DFT results

monoclinic GeN₃Cl [P2₁/m, No. 11], using the PbN₃Cl cell parameters / r2SCAN meta-GGA (remark: without LO-TO splitting) / top zone-centre optical mode: 2137 cm⁻¹